Computed values

The (100) surface of Cd2MgS3 (Cmc2_1, orthorhombic) (terminated by CdS over MgS, from the bulk band edges) was studied in HSE06, where its electron affinity equals 4.1 eV. Within r²SCAN, the (110) surface of Ag2GeO3 (Cmc2_1, orthorhombic) (terminated by Ag over O, from the bulk band edges) is found to have an electron affinity of 6.0 eV. Within HSE06, the (101) surface of MnBiS2Cl (Pnma, orthorhombic) (terminated by Cl over S, from the bulk band edges) is found to have an electron affinity of 3.8 eV. The (100) surface of AuK2Sb (Cmcm, orthorhombic) (terminated by K over AuSb, from the bulk band edges) was studied in r2SCAN+rVV10, where its electron affinity equals 0.9 eV. Within HSE06, the (11-20) surface of Y3CuSnS7 (P63) (ending in half a plane of Cu2Sn2S2 over YS2, from the bulk band edges) is found to have an electron affinity of 3.9 eV. The (001) surface of SeS (P1, triclinic) (terminated by half a layer of Se over Se, S and Se, from the bulk band edges) was studied in r2SCAN+rVV10, where its electron affinity equals 3.8 eV. The (10-14) surface of Mn2Y3Sb3O14 (R-3m, rhombohedral) (terminated by half a layer of O over 2 O and YMn2Sb, from the bulk band edges) was studied in HSE06, where its electron affinity equals 3.0 eV. The (010) surface of ordered SrTe0.75S0.25 (P2/c, monoclinic) (terminated by 2 Te over 2 Sr, from the bulk band edges) was studied in HSE06, where its electron affinity equals 2.6 eV. The (001) surface of NbBi3O7 (P-1, triclinic) (terminated by half a layer of Bi over O, from the bulk band edges) was studied in r²SCAN, where its electron affinity equals 3.9 eV. Within HSE06, the (10-11) surface of Fe3LaBa2O9 (P-3m1, trigonal) (terminated by half a layer of FeO2 over O, from the bulk band edges) is found to have an electron affinity of 4.4 eV. The (010) surface of alpha-RuP4 (P21/c) (ending in P over P and Ru, from the bulk band edges) was studied in r²SCAN, where its electron affinity equals 4.5 eV. The (001) surface of Sc2TeSe2 (Immm, orthorhombic) (terminated by half a layer of Te over Sc, from the bulk band edges) was studied in r2SCAN+rVV10, where its electron affinity equals 5.2 eV. The (20-1) surface of Y2Si9B36C (Cm, monoclinic) (terminated by half a layer of Y over Si, from the bulk band edges) was studied in HSE06, where its electron affinity equals 3.3 eV. The (110) surface of AlN (F-43m) (ending in AlN over AlN, from the bulk band edges) was studied in HSE06, where its electron affinity equals 2.3 eV. Experiment gives AlN (P63mc) an electron affinity of 1.9 eV. Within HSE06, the (111) surface of Sr2CrTaO6 (Fm-3m) (ending in half a plane of Cr over SrO3, from the bulk band edges) is found to have an electron affinity of 0.9 eV. Within HSE06, the (110) surface of BeMgSi2P4 (I-4, tetragonal) (terminated by MgSiP2 over P, from the bulk band edges) is found to have an electron affinity of 3.6 eV. Within r²SCAN, the (010) surface of GaLiCl4 (P2_1/c, monoclinic) (terminated by 2 Cl (out of GaCl3) over GaCl (out of GaCl3), Cl, Li, Li, Cl, GaCl3, GaCl3 and Cl, from the bulk band edges) is found to have an electron affinity of 3.2 eV. Within r²SCAN, the (21-30) surface of 2H-ScCuO2 (P6_3/mmc, hexagonal) (terminated by CuO2 over 2 Sc, from the bulk band edges) is found to have an electron affinity of 1.9 eV. Within r²SCAN, the (110) surface of KNaGeO3 (Pna21) (ending in Na over KO, from the bulk band edges) is found to have an electron affinity of 0.5 eV. Within r2SCAN+rVV10, the (001) surface of C2H20CuLi2N6O22P6 (P-1, triclinic) (terminated by H (out of LiH) over HN (out of HNO), H (out of CH), N, C (out of CH), O (out of HNO), H, Li (out of LiH) and HN, from the bulk band edges) is found to have an electron affinity of 4.7 eV. Within HSE06, the (001) surface of PtP2S6 (C2, monoclinic) (terminated by 3 S over P, from the bulk band edges) is found to have an electron affinity of 4.8 eV. The (11-1) surface of Cu2Ga2Se3S (C2) (ending in CuGaSeS over Cu, from the bulk band edges) was studied in r²SCAN, where its electron affinity equals 4.4 eV. The (001) surface of NbCuO3F (P-1, triclinic) (terminated by O over O and Cu, from the bulk band edges) was studied in r²SCAN, where its electron affinity equals 4.9 eV. Within r²SCAN, the (100) surface of monoclinic ErO2H (terminated by H over 2 O, from the bulk band edges) (remark: 4f levels left out) is found to have an electron affinity of 0.7 eV.